Relaxed structures from a DFT study of P substituting for Mo at the coincidence interface of tetragonal MoSi2(110) with N-terminated TiN(111)

They can include metastable forms and reference structures, such as a clean host or a free molecule. Learned potentials proposed many of the starting structures, and made any amorphous part.

A slab (Mo25N36PSi52Ti27), relaxed in r2SCAN with the first 30 atoms held:
141
Lattice="9.0347 0 0 4.4959 7.8367 0 0 0 35.65" pbc="T T F"
Ti 1.481 0.875 12.351
Ti 4.508 0.895 12.445
Ti 7.517 0.874 12.396
Ti 2.994 3.488 12.399
Ti 5.972 3.499 12.375
Ti 9.009 3.476 12.351
Ti 4.486 6.066 12.375
Ti 10.533 6.091 12.445
Ti 7.482 6.087 12.453
N 2.892 0.066 13.424
N 4.514 2.606 13.414
N 9.011 5.101 13.424
N 6.029 5.245 13.409
N 12.02 5.245 13.414
N 6.098 0.053 13.511
N 10.524 2.616 13.512
N 0.005 0.003 13.567
N 7.52 2.629 13.567
Mo 9.047 1.76 15.047
Si 2.433 0.372 15.161
Si 6.674 0.386 15.235
Si 2.192 3.023 15.203
Si 6.799 3.035 15.232
Si 9.047 4.551 15.161
Si 4.495 7.013 15.232
Mo 4.515 1.828 15.449
Mo 11.346 5.633 15.449
Mo 6.718 5.645 15.455
Si 4.536 4.381 15.595
Si 8.975 6.952 15.67
N 2.998 0.001 6.501
N 6.01 0.002 6.505
N 9.02 0.001 6.502
N 4.497 2.613 6.504
N 7.507 2.613 6.502
N 10.519 2.613 6.5
N 5.995 5.226 6.502
N 9.007 5.226 6.501
N 12.018 5.227 6.504
Ti 2.991 1.741 7.242
Ti 6 1.741 7.247
Ti 9.014 1.741 7.234
Ti 4.49 4.354 7.247
Ti 7.501 4.354 7.242
Ti 10.512 4.355 7.242
Ti 5.989 6.966 7.242
Ti 9 6.966 7.247
Ti 12.01 6.965 7.247
N 1.497 0.873 8.787
N 4.506 0.868 8.789
N 7.514 0.873 8.792
N 2.989 3.485 8.782
N 6.004 3.486 8.78
N 9.016 3.49 8.787
N 4.491 6.099 8.78
N 7.51 6.104 8.783
N 10.509 6.103 8.788
Ti 3.012 0.008 9.9
Ti 6.017 0.006 9.92
Ti 9.022 0 9.893
Ti 4.508 2.617 9.909
Ti 7.507 2.615 9.893
Ti 10.533 2.622 9.878
Ti 6.01 5.234 9.899
Ti 9.019 5.235 9.899
Ti 12.027 5.234 9.91
N 2.994 1.747 11.124
N 6.013 1.745 11.138
N 9.014 1.742 11.129
N 7.511 4.358 11.121
N 10.519 4.354 11.124
N 5.997 6.973 11.121
N 12.019 6.974 11.138
N 4.494 4.357 11.151
N 9.01 6.972 11.154
Si 10.125 2.383 17.499
Si 3.378 1.127 17.615
Si 7.934 1.114 17.558
Si 5.643 2.395 17.616
Mo 7.901 3.696 17.59
Si 10.174 4.993 17.614
Si 12.4 6.326 17.617
Mo 5.618 7.637 17.592
Mo 3.366 3.701 17.667
Si 5.655 5.027 17.668
Si 7.862 6.305 17.708
Mo 10.166 7.64 17.66
Si 2.24 0.442 19.871
Si 6.777 0.442 19.893
Mo 4.517 1.744 19.893
Mo 9.034 1.75 19.869
Si 2.256 3.058 19.879
Si 6.792 3.061 19.858
Si 4.484 4.349 19.885
Si 9.016 4.346 19.869
Mo 6.762 5.665 19.894
Mo 11.277 5.673 19.891
Si 4.517 6.988 19.859
Si 9.038 6.985 19.893
Si 3.395 1.098 22.14
Si 7.926 1.105 22.132
Si 5.635 2.4 22.136
Si 10.146 2.393 22.14
Mo 3.375 3.714 22.145
Mo 7.899 3.708 22.141
Si 10.161 5.021 22.146
Si 12.404 6.315 22.137
Mo 5.629 7.624 22.145
Mo 10.151 7.621 22.148
Si 5.646 5.021 22.167
Si 7.879 6.312 22.151
Si 2.26 0.426 24.422
Si 6.773 0.444 24.366
Mo 9.04 1.742 24.409
Mo 4.511 1.759 24.377
Si 2.261 3.058 24.392
Si 6.782 3.053 24.419
Si 8.991 4.337 24.419
Si 4.495 4.365 24.415
Mo 6.763 5.657 24.419
Mo 11.286 5.662 24.43
Si 4.525 6.973 24.44
Si 9.011 6.979 24.417
Si 10.08 5.104 26.545
Si 7.825 1.115 26.634
Si 10.3 2.309 26.64
Si 5.58 2.386 26.645
Mo 3.373 3.684 26.611
Si 5.669 4.863 26.65
Mo 5.609 7.647 26.622
Mo 10.125 7.679 26.558
Si 3.424 1.115 26.662
Mo 7.932 3.695 26.662
Si 12.387 6.445 26.709
Si 7.836 6.424 26.828
P 9.033 1.627 28.488
Mo 10.132 3.852 28.601
Si 9.996 6.349 28.635
Si 3.351 5.071 28.709
Si 5.618 6.106 28.677
Si 7.865 5.086 28.865

A slab (Mo25N36PSi52Ti27, net moment 0.8 μB), relaxed in r2SCAN with the first 30 atoms held:
141
Lattice="9.0347 0 0 4.4959 7.8367 0 0 0 35.65" pbc="T T F"
Ti 1.481 0.875 12.351
Ti 4.508 0.895 12.445
Ti 7.517 0.874 12.396
Ti 2.994 3.488 12.399
Ti 5.972 3.499 12.375
Ti 9.009 3.476 12.351
Ti 4.486 6.066 12.375
Ti 10.533 6.091 12.445
Ti 7.482 6.087 12.453
N 2.892 0.066 13.424
N 4.514 2.606 13.414
N 9.011 5.101 13.424
N 6.029 5.245 13.409
N 12.02 5.245 13.414
N 6.098 0.053 13.511
N 10.524 2.616 13.512
N 0.005 0.003 13.567
N 7.52 2.629 13.567
Mo 9.047 1.76 15.047
Si 2.433 0.372 15.161
Si 6.674 0.386 15.235
Si 2.192 3.023 15.203
Si 6.799 3.035 15.232
Si 9.047 4.551 15.161
Si 4.495 7.013 15.232
Mo 4.515 1.828 15.449
Mo 11.346 5.633 15.449
Mo 6.718 5.645 15.455
Si 4.536 4.381 15.595
Si 8.975 6.952 15.67
P 7.504 0.867 5.553
N 6.184 0.102 6.399
N 8.844 0.106 6.395
N 7.511 2.408 6.395
N 4.51 2.606 6.537
N 10.509 2.607 6.533
N 6.01 5.234 6.467
N 8.998 5.232 6.464
N 12.018 5.241 6.537
N 7.495 7.827 6.464
Ti 7.503 4.353 7.22
Ti 5.989 6.968 7.22
Ti 9.006 6.97 7.214
Ti 2.993 1.741 7.281
Ti 4.493 4.356 7.281
Ti 10.513 4.356 7.281
Ti 5.905 1.801 7.496
Ti 9.109 1.796 7.471
Ti 12.015 6.852 7.496
N 1.492 0.856 8.731
N 4.508 0.851 8.733
N 6.02 3.493 8.724
N 8.999 3.494 8.731
N 4.504 6.109 8.724
N 7.508 6.102 8.679
N 10.495 6.113 8.733
N 7.511 0.871 8.834
N 2.992 3.486 8.771
Ti 3.015 0.016 9.889
Ti 1.506 2.626 9.935
Ti 4.488 2.631 9.948
Ti 2.995 5.21 9.948
Ti 5.992 5.224 9.883
Ti 9.028 5.233 9.888
Ti 6.026 0.011 9.98
Ti 9.015 0.013 9.957
Ti 7.515 2.602 9.957
N 2.995 1.734 11.134
N 9.019 1.745 11.147
N 7.511 4.371 11.115
N 10.508 4.361 11.134
N 6.008 6.966 11.115
N 9.002 6.967 11.145
N 6.006 1.747 11.154
N 4.502 4.361 11.161
N 12.018 6.966 11.154
Si 10.124 2.385 17.497
Si 3.378 1.129 17.613
Si 7.935 1.117 17.554
Si 5.642 2.396 17.615
Mo 7.9 3.699 17.593
Si 10.173 4.995 17.613
Si 12.4 6.329 17.614
Mo 5.618 7.639 17.592
Mo 3.365 3.704 17.669
Si 5.655 5.03 17.667
Si 7.863 6.308 17.707
Mo 10.165 7.641 17.662
Si 2.241 0.445 19.868
Si 6.775 0.446 19.89
Mo 4.516 1.747 19.895
Mo 9.032 1.752 19.871
Si 2.255 3.059 19.878
Si 6.79 3.062 19.856
Si 4.482 4.35 19.88
Si 9.013 4.347 19.87
Mo 6.761 5.669 19.894
Mo 11.276 5.676 19.893
Si 4.517 6.993 19.86
Si 9.039 6.99 19.899
Si 3.398 1.107 22.149
Si 7.914 1.106 22.125
Si 5.632 2.401 22.148
Si 10.147 2.391 22.139
Mo 3.377 3.711 22.146
Mo 7.895 3.711 22.145
Si 5.639 5.017 22.142
Si 10.166 5.026 22.137
Si 12.402 6.323 22.135
Mo 5.631 7.627 22.146
Si 7.878 6.318 22.15
Mo 10.148 7.635 22.155
Si 2.255 0.432 24.448
Si 6.776 0.45 24.448
Mo 9.026 1.731 24.391
Mo 4.512 1.759 24.417
Si 6.771 3.046 24.441
Si 2.288 3.083 24.404
Si 8.999 4.34 24.379
Si 4.491 4.357 24.426
Mo 6.757 5.65 24.407
Mo 11.288 5.683 24.396
Si 4.518 6.977 24.401
Si 9.048 7.011 24.396
Si 10.101 2.469 26.478
Si 10.117 5.089 26.543
Si 7.939 6.23 26.52
Mo 3.313 3.747 26.64
Mo 7.931 3.732 26.631
Mo 5.678 7.612 26.645
Mo 10.129 7.606 26.646
Si 3.53 1.258 26.731
Si 5.594 4.989 26.701
Si 12.468 6.343 26.668
Si 7.946 1.091 26.756
Si 5.666 2.418 26.767
Mo 1.825 1.506 28.497
Si 8.07 7.479 28.512
Si 10.149 3.859 28.575
Si 6.991 5.335 28.633
Si 11.12 6.003 28.622

A slab (Mo25N36PSi52Ti27, net moment 0.7 μB), relaxed in r2SCAN with the first 30 atoms held:
141
Lattice="9.0347 0 0 4.4959 7.8367 0 0 0 35.65" pbc="T T F"
Ti 1.481 0.875 12.351
Ti 4.508 0.895 12.445
Ti 7.517 0.874 12.396
Ti 2.994 3.488 12.399
Ti 5.972 3.499 12.375
Ti 9.009 3.476 12.351
Ti 4.486 6.066 12.375
Ti 10.533 6.091 12.445
Ti 7.482 6.087 12.453
N 2.892 0.066 13.424
N 4.514 2.606 13.414
N 9.011 5.101 13.424
N 6.029 5.245 13.409
N 12.02 5.245 13.414
N 6.098 0.053 13.511
N 10.524 2.616 13.512
N 0.005 0.003 13.567
N 7.52 2.629 13.567
Mo 9.047 1.76 15.047
Si 2.433 0.372 15.161
Si 6.674 0.386 15.235
Si 2.192 3.023 15.203
Si 6.799 3.035 15.232
Si 9.047 4.551 15.161
Si 4.495 7.013 15.232
Mo 4.515 1.828 15.449
Mo 11.346 5.633 15.449
Mo 6.718 5.645 15.455
Si 4.536 4.381 15.595
Si 8.975 6.952 15.67
N 2.998 0.001 6.501
N 6.01 0.002 6.505
N 9.02 0.001 6.502
N 4.497 2.613 6.504
N 7.507 2.613 6.502
N 10.519 2.613 6.5
N 5.995 5.226 6.502
N 9.007 5.226 6.501
N 12.018 5.227 6.504
Ti 2.991 1.741 7.242
Ti 6 1.741 7.247
Ti 9.014 1.741 7.234
Ti 4.49 4.354 7.247
Ti 7.501 4.354 7.242
Ti 10.512 4.355 7.242
Ti 5.989 6.966 7.242
Ti 9 6.966 7.247
Ti 12.01 6.965 7.247
N 1.497 0.873 8.787
N 4.506 0.868 8.789
N 7.514 0.873 8.792
N 2.989 3.485 8.782
N 6.004 3.486 8.78
N 9.016 3.49 8.787
N 4.491 6.099 8.78
N 7.51 6.104 8.783
N 10.509 6.103 8.789
Ti 3.012 0.008 9.9
Ti 6.017 0.006 9.92
Ti 9.022 0 9.893
Ti 4.508 2.617 9.909
Ti 7.507 2.615 9.893
Ti 10.534 2.622 9.878
Ti 6.01 5.234 9.899
Ti 9.019 5.235 9.9
Ti 12.027 5.234 9.91
N 2.994 1.747 11.124
N 6.013 1.745 11.139
N 9.014 1.741 11.129
N 7.511 4.358 11.121
N 10.519 4.354 11.124
N 5.997 6.973 11.121
N 12.019 6.974 11.139
N 4.494 4.357 11.151
N 9.01 6.972 11.154
Si 10.125 2.385 17.499
Si 3.378 1.128 17.615
Si 7.934 1.116 17.558
Si 5.642 2.396 17.616
Mo 7.9 3.698 17.59
Si 10.173 4.994 17.614
Si 12.4 6.328 17.616
Mo 5.618 7.639 17.59
Mo 3.364 3.702 17.666
Si 5.655 5.029 17.668
Si 7.862 6.308 17.708
Mo 10.165 7.641 17.659
Si 2.241 0.446 19.87
Si 6.776 0.446 19.891
Mo 4.517 1.746 19.892
Mo 9.033 1.753 19.867
Si 2.255 3.059 19.88
Si 6.789 3.063 19.859
Si 4.484 4.35 19.881
Si 9.014 4.348 19.871
Mo 6.76 5.669 19.892
Mo 11.277 5.675 19.89
Si 4.516 6.993 19.862
Si 9.037 6.988 19.897
Si 7.921 1.11 22.129
Si 5.631 2.399 22.147
Si 10.147 2.396 22.143
Mo 3.38 3.709 22.138
Mo 7.899 3.71 22.141
Si 10.164 5.022 22.142
Si 12.402 6.317 22.139
Mo 5.626 7.635 22.143
Mo 10.148 7.629 22.144
Si 3.395 1.102 22.151
Si 5.642 5.022 22.15
Si 7.876 6.32 22.153
Si 6.774 0.436 24.385
Mo 4.516 1.745 24.401
Mo 9.026 1.761 24.414
Si 2.284 3.065 24.391
Si 6.765 3.073 24.421
Si 4.51 4.363 24.414
Si 8.994 4.369 24.414
Mo 6.755 5.679 24.395
Mo 11.283 5.663 24.396
Si 4.506 6.982 24.408
Si 9.039 6.981 24.407
Si 2.249 0.439 24.47
Si 10.141 2.507 26.568
Mo 3.384 3.718 26.613
Mo 7.871 3.723 26.627
Si 7.876 6.366 26.645
Mo 5.593 7.641 26.639
Mo 10.196 7.594 26.574
Si 7.831 1.079 26.653
Si 5.645 2.396 26.668
Si 5.626 5.043 26.69
Si 10.146 5.025 26.681
Si 12.438 6.287 26.651
Si 3.576 1.058 26.801
P 8.88 1.964 28.492
Mo 2.222 1.805 28.631
Si 11.44 4.301 28.797
Si 8.042 5.19 28.763
Si 10.218 6.264 28.806
Si 6.778 7.132 28.757
